Task: estimate the r2SCAN on r2SCAN+rVV10 geometries result for an F atom (in C2F3O2; bonded to C; one of 3 alike) of reacted CF3COOH (split into C2F3O2 (on Hf) and H (on O)) on pristine (-111) facet of m-HfO2 (0.76 nm⁻² coverage) (remark: other products may be lower).
Answer: Q_Bader of F (ground state) -0.66 e, Bader charge on core-ionised F, counting the hole's positive charge 0.08 e and screening electrons gained by the adsorbate with the core hole (Bader count, which overstates charge transfer) 0.11

Task: estimate the optB88-vdW//rev-vdW-DF2 result for the reaction SiHCl3* → SiHCl2* + Cl* on Co/Si-terminated CoSi(100) precovered with 3.4 CO per nm² (1.17 nm² cell) (remark: the same calculation in rev-vdW-DF2 missed its lab check on clean surfaces' barriers; only an estimate, as no saddle converged; the clean surface's value is doubtful).
Answer: TS energy shift, covered minus clean surface, gas-referenced -0.22 eV

Q: What does HSE06 ΔSCF on r2SCAN+rVV10 geometries give for a surface Ti atom (bonded to 5 O, and to F of the adsorbate; 2.4 Å below the adsorbate-free surface's top heavy atom) beside reacted F2 (split into 2 × F (on Ti)) on chlorinated rutile TiO2(110), with 2.6 terminal Cl and 2.6 bridging Cl per nm² (0.87 nm⁻² coverage) (remark: its lab check passed, but had no case like this; the substrate's Ti line converged slowly; other products may be lower; less sure for a transition metal in a compound)?
A: The Ti 2p3/2 CLS relative to the substrate component is -0.16 eV.

Task: estimate the RPBE//rev-vdW-DF2 result for breakdown of RhCl(PF3)2* into RhCl(PF3)* and PF3* on an Rh(211) surface carrying a preadsorbed Cl layer of 5.6 atoms per nm² (slab cell with a surface area of 1.78 nm²) (remark: a bond is so stretched that an adsorbate may be little more than its pieces; an adsorbed state may be short-lived; it may split as it lands).
Answer: forward barrier E_a,fwd, referenced to the adsorbed reactant 0.05 eV

Task: estimate the DFT (LDA) result for oxygen-deficient ferroelectric o-phase ZrO2 (Pca2_1), uncompensated, O-site vacancy fraction 3.12% ((111) film, biaxial strain of 0%, Zr32O62 cell, uniform switching in which the structure passes through the tetragonal phase) (remark: the same calculation in r2SCAN+rVV10 missed its lab check; real films switch at far lower fields).
Answer: E_c (intrinsic, max. path slope, forward) 11.8 MV/cm and E_c,int from the path's maximum slope, backward direction 11.6 MV/cm

Task: estimate the LAK on r2SCAN geometries result for a Zn atom (bonded to 4 O; 2.49 Å from the defect) at interstitial H (charge -1; as a hydroxyl; nearest metals Zn at 2.3 Å, Zn at 2.5 Å, Zn at 2.5 Å, Zn at 2.5 Å and In at 2.8 Å) in amorphous In-Zn mixed oxide with a molar In-to-Zn ratio of 1:5 (remark: such values missed their lab check; a learned potential made the glass; it may ionize in a larger cell; metals trap two of the electrons, and in HSE06 such forms are almost never as stable as charge +1; includes a lasting rearrangement of the glass; the sign means little, as η is near 1).
Answer: ⁶⁷Zn NQCC (C_Q) 27.4 MHz

Task: estimate the optB86b-vdW on r2SCAN geometries result for Cr dissolved in dititanium nitride (Ti2N) in P42/mnm (chemical potentials bounded by the elemental phases or spontaneous vacancy formation, competing compounds not considered) (remark: not checked against measurements; this route is in doubt).
Answer: activation energy for interstitial diffusion at equilibrium under Ti-rich conditions, referenced to the most stable site 2.96 eV and activation energy for interstitial diffusion at equilibrium under N-rich conditions, referenced to the most stable site 5.14 eV

Task: estimate the DD-PBE0 on HSE06 geometries result for Co substituting for Ti (CoTi) in tetragonal STO (charge -2, spin 3/2, about Ci symmetry, nucleus: Ti with 6 O at 1.82 to 2.05 Å, 3.85 Å from the atom with the most spin, mean of 2 alike) (remark: hardly checked against measurements for such a metal; some of the distortion may be the host's own).
Answer: ⁴⁷Ti isotropic hyperfine coupling constant -1.21 MHz and dipolar hyperfine constant T for ⁴⁷Ti (A∥ = a_iso + 2T) -0.23 MHz

Q: What does ωB97X-D3(BJ) give for the transition state of the gas-phase ligand exchange SiH(N(CH3)2)3 + GeH4 → SiH2(N(CH3)2)2 + GeH3N(CH3)2 (S = 0 pathway)?
A: The bond-breaking Si···N distance is 1.86 angstrom, the Mayer bond index of the breaking Si···N bond is 0.76, the bond-breaking Ge···H distance is 1.72 angstrom, the Mayer bond index of the breaking Ge···H bond is 0.50, the incipient Si–H bond distance is 1.76 angstrom and the Mayer bond order (MBO) of the Si–H bond being formed is 0.36.

Q: What does HSE06-D3(BJ)//r2SCAN+rVV10 give for the reaction O-Ti(NMe2)3* + H2O → O-Ti(NMe2)2(OH)* + HNMe2 (co-reactant's ligand exchange; following O-H* + Ti(NMe2)4 → O-Ti(NMe2)3* + HNMe2; the grafted Ti is bonded to two O and one OH of the surface) on hydroxylated monoclinic ZrO2(001), with 7.5 bridging OH per nm² (A_cell = 1.07 nm²)?
A: The lowest unoccupied energy level of the product slab with respect to vacuum, without any gaseous by-product is -2.12 eV.

Task: estimate the r2SCAN+rVV10 result for the etch step Cl2(g) → Cl (on 1 Al) + Cl (on 1 O), with the surface's Al-O formed (Cl2 breaking its Cl-Cl bond) on Al2O3 (amorphous, clean surface) (A_cell = 1.11 nm²) (remark: one patch of a glass that a learned potential made).
Answer: change Δp in the outward component of the cell's electric dipole moment from the starting surface to the final state with products adsorbed -0.10 e Å

Q: What does r2SCAN+rVV10 give for a 4-atom Zn cluster adsorbed on H-passivated Si(100)-2×1, one H bonded to every dimer atom (most stable horizontal arrangement)?
A: The shortest Zn-Zn internuclear distance in the cluster is 2.49 angstrom, the shortest bond length to surface H is 2.58 angstrom, the cluster net charge from Bader analysis is 0.40 e, the sum of the Hirshfeld spin moments of the cluster atoms is 0.0 μ_B and the cluster–substrate binding energy excluding the relaxation of the detached cluster (positive = bound) is 1.67 eV.

Q: What does DFT (r2SCAN) give for an O atom (bonded to 3 In and 1 Ga; 3.12 Å from the defect) at an O vacancy (charge +2; the missing O was bonded to 3 In; nearest metals In at 2.3 Å, In at 2.5 Å, In at 2.8 Å, In at 3.0 Å and In at 3.1 Å) in amorphous In-Ga-Zn-O (In:Ga:Zn = 4:1:1) (remark: such values missed their lab check; a learned potential made the glass)?
A: The ¹⁷O quadrupole coupling constant (C_Q) is -2.15 MHz and the quadrupolar asymmetry is 0.85.

Task: estimate the DD-PBE0 on HSE06 geometries result for a complex of Sc substituting for Al and Hf substituting for Al (ScAl–HfAl) in w-aluminum nitride (charge 0, spin 1/2, about C1 symmetry, nucleus: Al with 4 N at 1.88 to 1.89 Å, 5.4 Å from the atom with the most spin).
Answer: ²⁷Al quadrupolar coupling constant 1.73 MHz and net spin within the atom's Voronoi cell 0.005 electrons

Q: What does DFT (r2SCAN) give for platinum cobalt oxide (PtCoO2) in R-3m (delafossite structure, in shear on (0001) along [0-110], other stresses relaxed) (remark: run without spin, though a magnetic state lies lower at the highest stress)?
A: The relative volume change at 1.4% shear strain is 0.0 %, the relative volume change at 3.5% shear strain is 0.0 %, the relative volume change at 7% shear strain is -0.1 %, the relative volume change at 10.5% shear strain is -0.3 %, the relative volume change at 14% shear strain is -0.5 % and the relative volume change at 17.5% shear strain is -0.8 %.

Q: What does hybrid DFT (HSE06) give for C replacing one Si atom near the interface of the HfO2/Si(001) stack after H addition (3.2 Å beneath the top (001) surface of Si in contact with HfO2, interface 1) (remark: one site in one model; the passivant doesn't stay bonded at the defect; its depth differs with its charge)?
A: The net spin polarization N↑ − N↓ in charge state +1 is 0.00 μ_B.

Q: What does DFT (r2SCAN) give for interstitial H in amorphous In-Si oxide (In:Si = 14:1) (charge -1, with H bonded to In at 1.93 Å, In at 1.97 Å, In at 2.16 Å, and 2.30 Å from the nearest O) (remark: a learned potential made the glass; this method's wavenumbers just missed their lab check)?
A: The maximum harmonic vibrational wavenumber of H is 1400 cm-1 and the H Bader charge is -0.49 e.

Task: estimate the r2SCAN+rVV10 result for the etch step (*N)2(*NH)SiH + HF(g) + H2O(g) → (*N)2SiHF···*NH2 + H2O(g) (HF adding across the Si-N back bond (to *NH), with H2O as the proton's relay) on β-Si3N4(0001) surface with 6.0 Si-H and 6.0 NH groups per nm² (A_cell = 1.50 nm²) (remark: this method missed its lab check on barriers; a lower path may exist).
Answer: ΔE‡ relative to the adsorbed reactants 1.10 eV, E(TS) − E(separated reactants) 0.05 eV and backward activation energy E_a,b (adsorbed products as reference) 0.49 eV

Task: estimate the DFT (r2SCAN) result for an O atom (bonded to 2 In and 2 Zn; 2.80 Å from the defect) at interstitial H (charge -1; as H on metal; nearest metals In at 1.9 Å, In at 2.0 Å, In at 3.0 Å, Zn at 3.5 Å and Zn at 3.6 Å) in amorphous In-Ga-Zn-O (In:Ga:Zn = 2:1:3) (remark: not checked against measurements; a learned potential made the glass; usually not the lowest form at this charge; includes a lasting rearrangement of the glass; without the cell's charged background, about 0.2 eV higher per unit of positive charge; with the core hole its sign may differ).
Answer: O 1s binding energy shift without final-state effects, relative to the O average in the defect-free film -0.03 eV and initial-state O 1s core-level shift (CLS) from the same atom's binding energy in the pristine structure -0.17 eV

Q: What does ωB97M-V/C-PCM//B3LYP-D4 give for the wet-etch step in which H2O2 cleaves the Sc-N bond of ScF2(H2O)-NHSc(OH)2(H2O), a cluster representing ScN, in water without breaking its own O-O bond (1 M etchant, 3 more waters treated explicitly, bond from the metal to the incoming group forms first) (remark: this method missed its lab check; includes the metal's uptake of water; the metal may hold too few waters; forms with a further bridge, which can be much lower, were left out)?
A: The Gibbs free energy of association of the separated reactants into the reactant complex at 25 °C is -97.6 kJ mol⁻¹, the Gibbs energy of activation for TS1 measured from the separated reactants (Sc-O formation and H transfer, 25 °C) is -72.4 kJ mol⁻¹, the G_rel of the intermediate after coordination of a new non-water ligand to the metal and before bond cleavage (25 °C, reference: separated reactants) is -119.5 kJ mol⁻¹, the Gibbs energy of the Sc–N cleavage/H-transfer transition state TS2 at 25 °C relative to the reactants at infinite separation is -67.1 kJ mol⁻¹ and the ΔG of the product complex vs. separated reactants (25 °C) is -180.5 kJ mol⁻¹.

Q: What does binary-encounter-Bethe (BEB) theory on G0W0 levels//ωB97X-D3(BJ) give for gaseous PbS2 (name: lead disulfide) (remark: not checked against measurements; too low, as an outer core shell is left out)?
A: The electron-impact ionisation rate coefficient for Maxwellian electrons at kT = 2 eV is 7e-16 m³/s, the electron-impact ionisation rate coefficient for Maxwellian electrons at kT = 3 eV is 4.9e-15 m³/s, the electron-impact ionisation rate coefficient for Maxwellian electrons at kT = 5 eV is 2.7e-14 m³/s and the electron-impact ionisation rate coefficient for Maxwellian electrons at kT = 10 eV is 1.1e-13 m³/s.

Task: estimate the LAK on r2SCAN geometries result for an O atom (bonded to 3 Ga at 1.87 to 1.93 Å) in amorphous In-Ga mixed oxide with a molar In-to-Ga ratio of 1:2 (undefected host, quenched structure no. 4) (remark: such values missed their lab check; a learned potential made the glass).
Answer: ¹⁷O quadrupole coupling constant (C_Q) 4.62 MHz

Task: estimate the RPBE on r2SCAN geometries result for an added Bi atom in a-Ti47N33O20 (largest-void insertion with ionic relaxation, mean of the per-site values) (remark: the same calculation in r2SCAN missed its lab check; a learned potential made the glass; other atoms move most in some hops; single hops understate the barrier to diffusion).
Answer: lowest single-hop migration barrier 2.21 eV and dissolution energy at the saddle point of the lowest-barrier hop, relative to bulk Bi 4.49 eV

Q: What does r2SCAN on HSE06 geometries give for a complex of a F interstitial defect and a Ge vacancy (F_i–Va_Ge) in diamond-cubic germanium (at the measured lattice, charge 0, spin 1/2, about Cs symmetry, nucleus: Ge with 4 Ge at 2.45 Å, 6.15 Å from the atom with the most spin) (remark: sensitive to the k-mesh; the isotropic part lacks core polarization)?
A: The isotropic ⁷³Ge hyperfine constant is -10.3 MHz and the ⁷³Ge dipolar hyperfine constant T (A∥ = a_iso + 2T) is -1.34 MHz.